Calculated properties

## TiN(111) terminated by a full O overlayer where the next N plane would sit, with one H per three O, full inhibitor layer of 3-hexyne (bound by hexyne + H* → C6H11*), 1.62 nm² supercell, coverage of 3.1 molecules/nm²
r2SCAN+rVV10 results
remark: this method missed its lab check on layers' densities and losses
average ΔE of reaction per molecule: -1.46 eV